r2SCAN + T-matrix and Boltzmann transport predicts that a vanadium substitutional on Zn in GaInO<sub>4</sub>Zn (R3m, rhombohedral) (ordered model, charge +3, no free-carrier scattering, averaged over directions) (remark: this method missed its lab check on dopants that give free carriers; the defect's scattering is probably a little low; the real, disordered material conducts heat much less well) has a defect density threshold for 10% suppression of κ<sub>ph</sub> at room temperature of 1.5e+19 cm⁻³ and a defect density threshold for 50% suppression of κ<sub>ph</sub> at room temperature of 3.6e+20 cm⁻³.

r2SCAN + T-matrix and Boltzmann transport predicts that H in an interstitial position in MgO (Fm-3m, cubic) (charge -1, no free-carrier scattering) (remark: this method missed its lab check on dopants that give free carriers; the defect's scattering is probably a little low) has a defect density threshold for 10% suppression of κ<sub>ph</sub> at room temperature of 2.9e+19 cm⁻³ and a defect density threshold for 50% suppression of κ<sub>ph</sub> at room temperature of 4.2e+20 cm⁻³.

HSE06 (partly with r2SCAN force constants) + T-matrix and Boltzmann transport gives a Si substitutional on Be in alpha-BeO (neutral, averaged over directions) (remark: the same calculation in r2SCAN missed its lab check) a defect density threshold for 10% suppression of κ<sub>ph</sub> at room temperature of 4.5e+18 cm⁻³ and a defect density threshold for 50% suppression of κ<sub>ph</sub> at room temperature of 4.9e+19 cm⁻³.

r2SCAN + T-matrix and Boltzmann transport predicts that a substitutional Ga atom in diamond cubic Si (Fd-3m, cubic) (charge -1, no free-carrier scattering) (remark: this method missed its lab check on dopants that give free carriers) has a defect density threshold for 10% suppression of κ<sub>ph</sub> at room temperature of 7.8e+18 cm⁻³ and a defect density threshold for 50% suppression of κ<sub>ph</sub> at room temperature of 1.7e+20 cm⁻³.

HSE06 (partly with r2SCAN force constants) + T-matrix and Boltzmann transport predicts that a Rh substitutional on Ga in wurtzite GaN (P6<sub>3</sub>mc, hexagonal) (charge +2, no free-carrier scattering, averaged over directions) (remark: the same calculation in r2SCAN missed its lab check on dopants that give free carriers; the defect's scattering is probably a little low; from a small supercell, whose images affect the defect strongly) has a defect density threshold for 10% suppression of κ<sub>ph</sub> at room temperature of 8.8e+18 cm⁻³ and a defect density threshold for 50% suppression of κ<sub>ph</sub> at room temperature of 1.5e+20 cm⁻³.

HSE06 (partly with r2SCAN force constants) + T-matrix and Boltzmann transport gives Ga on In's site in wurtzite InN (P63mc) (neutral, averaged over directions) (remark: the same calculation in r2SCAN missed its lab check) a defect density threshold for 10% suppression of κ<sub>ph</sub> at room temperature of 1e+19 cm⁻³ and a defect density threshold for 50% suppression of κ<sub>ph</sub> at room temperature of 2.5e+20 cm⁻³.

HSE06 (partly with r2SCAN force constants) + T-matrix and Boltzmann transport predicts that a Se substitutional on C in 4H-CSi (P6<sub>3</sub>mc, hexagonal) (4H polytype, hexagonal (h) C site, charge +2, no free-carrier scattering, averaged over directions) (remark: the same calculation in r2SCAN missed its lab check on dopants that give free carriers; the defect's scattering is probably a little low) has a defect density threshold for 10% suppression of κ<sub>ph</sub> at room temperature of 2e+18 cm⁻³ and a defect density threshold for 50% suppression of κ<sub>ph</sub> at room temperature of 4.9e+19 cm⁻³.

HSE06 (partly with r2SCAN force constants) + T-matrix and Boltzmann transport predicts that H on C's site in C (Fd-3m) (neutral, 1 unpaired electron, H relaxed off the site) (remark: the same calculation in r2SCAN missed its lab check; leaves out scattering by the defect's spin or reorientation; from a small supercell, whose images affect the defect strongly) has a defect density threshold for 10% suppression of κ<sub>ph</sub> at room temperature of 2e+18 cm⁻³ and a defect density threshold for 50% suppression of κ<sub>ph</sub> at room temperature of 2.7e+19 cm⁻³.

r2SCAN + T-matrix and Boltzmann transport gives a Zr substitutional on Ga in beta-Ga<sub>2</sub>O<sub>3</sub> (octahedral Ga site, charge +1, no free-carrier scattering, averaged over directions) (remark: this method missed its lab check on dopants that give free carriers; the defect's scattering is probably a little low) a defect density threshold for 10% suppression of κ<sub>ph</sub> at room temperature of 6.2e+19 cm⁻³.

PBEsol (partly with r2SCAN force constants) + T-matrix and Boltzmann transport gives a vanadium substitutional on Ga in cubic GaP (neutral, 2 unpaired electrons) (remark: the same calculation in r2SCAN missed its lab check; leaves out scattering by the defect's spin or reorientation; from a small supercell, whose images affect the defect strongly) a defect density threshold for 10% suppression of κ<sub>ph</sub> at room temperature of 1.2e+19 cm⁻³ and a defect density threshold for 50% suppression of κ<sub>ph</sub> at room temperature of 1.7e+20 cm⁻³.

PBEsol (partly with r2SCAN force constants) + T-matrix and Boltzmann transport predicts that a P substitutional on Al in alpha-Al<sub>2</sub>O<sub>3</sub> (R-3c, rhombohedral) (charge +2, no free-carrier scattering, averaged over directions) (remark: the same calculation in r2SCAN missed its lab check on dopants that give free carriers; the defect's scattering is probably a little low) has a defect density threshold for 10% suppression of κ<sub>ph</sub> at room temperature of 9.6e+19 cm⁻³.

r2SCAN + T-matrix and Boltzmann transport predicts that Pt on Si's site in beta-Si3N4 (P63/m) (charge -4, Pt relaxed off the site, no free-carrier scattering, averaged over directions) (remark: this method missed its lab check on dopants that give free carriers; the defect's scattering is probably a little low; this method makes the pure crystal's conductivity far too high; a defect's relative effect may be much too large) has a defect density threshold for 10% suppression of κ<sub>ph</sub> at room temperature of 1.2e+18 cm⁻³ and a defect density threshold for 50% suppression of κ<sub>ph</sub> at room temperature of 1.7e+19 cm⁻³.

r2SCAN + T-matrix and Boltzmann transport predicts that a Sn substitutional on Ga in zincblende GaSb (F-43m, cubic) (charge +1, no free-carrier scattering) (remark: this method missed its lab check on dopants that give free carriers; the defect's scattering is probably a little low) has a defect density threshold for 10% suppression of κ<sub>ph</sub> at room temperature of 3.9e+19 cm⁻³ and a defect density threshold for 50% suppression of κ<sub>ph</sub> at room temperature of 6.2e+20 cm⁻³.

HSE06 (partly with r2SCAN force constants) + T-matrix and Boltzmann transport gives a Zn substitutional on B in cubic AsB (F-43m, cubic) (charge -1, no free-carrier scattering) (remark: the same calculation in r2SCAN missed its lab check on dopants that give free carriers) a defect density threshold for 10% suppression of κ<sub>ph</sub> at room temperature of 4.4e+17 cm⁻³ and a defect density threshold for 50% suppression of κ<sub>ph</sub> at room temperature of 4.9e+18 cm⁻³.

HSE06 (partly with r2SCAN force constants) + T-matrix and Boltzmann transport predicts that Cu in an interstitial position in bixbyite In<sub>2</sub>O<sub>3</sub> (Ia-3, cubic) (charge +1, no free-carrier scattering) (remark: the same calculation in r2SCAN missed its lab check on dopants that give free carriers; the defect's scattering is probably a little low) has a defect density threshold for 10% suppression of κ<sub>ph</sub> at room temperature of 9.3e+18 cm⁻³ and a defect density threshold for 50% suppression of κ<sub>ph</sub> at room temperature of 2.2e+20 cm⁻³.

r2SCAN + T-matrix and Boltzmann transport gives a Sc substitutional on Al in wurtzite AlN (P6<sub>3</sub>mc, hexagonal) (neutral, averaged over directions) (remark: this method missed its lab check) a defect density threshold for 10% suppression of κ<sub>ph</sub> at room temperature of 8.9e+18 cm⁻³ and a defect density threshold for 50% suppression of κ<sub>ph</sub> at room temperature of 1.6e+20 cm⁻³.

HSE06 (partly with r2SCAN force constants) + T-matrix and Boltzmann transport predicts that a Sb substitutional on As in ZB AsIn (neutral) (remark: the same calculation in r2SCAN missed its lab check) has a defect density threshold for 10% suppression of κ<sub>ph</sub> at room temperature of 4.5e+19 cm⁻³.

PBEsol (partly with r2SCAN force constants) + T-matrix and Boltzmann transport predicts that As on Sn's site in rutile SnO2 (P42/mnm) (charge +1, no free-carrier scattering, averaged over directions) (remark: the same calculation in r2SCAN missed its lab check on dopants that give free carriers; the defect's scattering is probably a little low) has a defect density threshold for 10% suppression of κ<sub>ph</sub> at room temperature of 6.5e+19 cm⁻³.

PBEsol (partly with r2SCAN force constants) + T-matrix and Boltzmann transport predicts that an In substitutional on B in zincblende BP (F-43m, cubic) (neutral) (remark: the same calculation in r2SCAN missed its lab check; from a small supercell, whose images affect the defect strongly) has a defect density threshold for 10% suppression of κ<sub>ph</sub> at room temperature of 1.3e+18 cm⁻³ and a defect density threshold for 50% suppression of κ<sub>ph</sub> at room temperature of 2.6e+19 cm⁻³.

r2SCAN + T-matrix and Boltzmann transport gives an Au substitutional on Zn in wurtzite OZn (charge -1, Au relaxed off the site, no free-carrier scattering, averaged over directions) (remark: this method missed its lab check on dopants that give free carriers; the defect's scattering is probably a little low) a defect density threshold for 10% suppression of κ<sub>ph</sub> at room temperature of 4.7e+18 cm⁻³ and a defect density threshold for 50% suppression of κ<sub>ph</sub> at room temperature of 9.1e+19 cm⁻³.

r2SCAN + T-matrix and Boltzmann transport predicts that Sn on P's site in zinc-blende AlP (F-43m) (charge -1, no free-carrier scattering) (remark: this method missed its lab check on dopants that give free carriers; the defect's scattering is probably a little low) has a defect density threshold for 10% suppression of κ<sub>ph</sub> at room temperature of 2.5e+18 cm⁻³ and a defect density threshold for 50% suppression of κ<sub>ph</sub> at room temperature of 5.7e+19 cm⁻³.

PBEsol (partly with r2SCAN force constants) + T-matrix and Boltzmann transport gives a F substitutional on O in monoclinic O<sub>2</sub>Zr (threefold O site, charge +1, no free-carrier scattering, averaged over directions) (remark: the same calculation in r2SCAN missed its lab check on dopants that give free carriers; the defect's scattering is probably a little low; the host's anharmonic force constants fit less well than usual) a defect density threshold for 10% suppression of κ<sub>ph</sub> at room temperature of 3.8e+20 cm⁻³.

HSE06 (partly with r2SCAN force constants) + T-matrix and Boltzmann transport gives a substitutional Bi atom in diamond-cubic Ge (Fd-3m, cubic) (charge +1, no free-carrier scattering) (remark: the same calculation in r2SCAN missed its lab check on dopants that give free carriers) a defect density threshold for 10% suppression of κ<sub>ph</sub> at room temperature of 7.7e+18 cm⁻³ and a defect density threshold for 50% suppression of κ<sub>ph</sub> at room temperature of 1.8e+20 cm⁻³.

PBEsol (partly with r2SCAN force constants) + T-matrix and Boltzmann transport predicts that a Hf substitutional on Ge in rutile GeO<sub>2</sub> (neutral, averaged over directions) (remark: the same calculation in r2SCAN missed its lab check) has a defect density threshold for 10% suppression of κ<sub>ph</sub> at room temperature of 2.3e+19 cm⁻³ and a defect density threshold for 50% suppression of κ<sub>ph</sub> at room temperature of 3.7e+20 cm⁻³.

PBEsol (partly with r2SCAN force constants) + T-matrix and Boltzmann transport gives a Sc substitutional on In in zincblende InP (neutral) (remark: the same calculation in r2SCAN missed its lab check) a defect density threshold for 10% suppression of κ<sub>ph</sub> at room temperature of 4.2e+18 cm⁻³ and a defect density threshold for 50% suppression of κ<sub>ph</sub> at room temperature of 6.2e+19 cm⁻³.

PBEsol (partly with r2SCAN force constants) + T-matrix and Boltzmann transport predicts that a C substitutional on Ga in zincblende AsGa (charge +1, no free-carrier scattering) (remark: the same calculation in r2SCAN missed its lab check on dopants that give free carriers; the defect's scattering is probably a little low) has a defect density threshold for 10% suppression of κ<sub>ph</sub> at room temperature of 2.3e+19 cm⁻³ and a defect density threshold for 50% suppression of κ<sub>ph</sub> at room temperature of 4.1e+20 cm⁻³.

PBEsol (partly with r2SCAN force constants) + T-matrix and Boltzmann transport gives P in an interstitial position in c-BN (charge +3, no free-carrier scattering) (remark: the same calculation in r2SCAN missed its lab check on dopants that give free carriers; the defect's scattering is probably a little low; from a small supercell, whose images affect the defect strongly) a defect density threshold for 10% suppression of κ<sub>ph</sub> at room temperature of 2.8e+18 cm⁻³ and a defect density threshold for 50% suppression of κ<sub>ph</sub> at room temperature of 4.1e+19 cm⁻³.

HSE06 (partly with r2SCAN force constants) + T-matrix and Boltzmann transport predicts that B in an interstitial position in B3 AlAs (charge +1, no free-carrier scattering) (remark: the same calculation in r2SCAN missed its lab check on dopants that give free carriers; the defect's scattering is probably a little low; from a small supercell, whose images affect the defect strongly) has a defect density threshold for 10% suppression of κ<sub>ph</sub> at room temperature of 2e+18 cm⁻³ and a defect density threshold for 50% suppression of κ<sub>ph</sub> at room temperature of 3.3e+19 cm⁻³.

r2SCAN + T-matrix and Boltzmann transport gives the O vacancy in monoclinic HfO<sub>2</sub> (P2<sub>1</sub>/c, monoclinic) (threefold O site, neutral, averaged over directions) (remark: this method missed its lab check; the host's anharmonic force constants fit less well than usual; a lower structure may have been missed; this charge state may not be the stable one) a defect density threshold for 10% suppression of κ<sub>ph</sub> at room temperature of 8e+19 cm⁻³.

r2SCAN + T-matrix and Boltzmann transport gives a La substitutional on Ge in zincblende Ge<sub>0.5</sub>Si<sub>0.5</sub> (ordered model, charge -1, La relaxed off the site, like an interstitial beside a vacancy, no free-carrier scattering) (remark: this method missed its lab check on dopants that give free carriers; the real, disordered material conducts heat much less well; rough, as an atom is too loosely held to be harmonic) a defect density threshold for 10% suppression of κ<sub>ph</sub> at room temperature of 5.2e+17 cm⁻³ and a defect density threshold for 50% suppression of κ<sub>ph</sub> at room temperature of 8.8e+18 cm⁻³.